{"formula": "diffusion of Sn along the (10-12)[1-210] symmetric tilt GB in hcp Ru", "xc": "RPBE", "remark": "the same calculation in r2SCAN missed its lab check", "migration energy of the Sn–vacancy pair on Ru sites along [1-210] [eV]": 2.50, "migration energy of the Sn–vacancy pair on Ru sites along [10-1-1] [eV]": 3.03}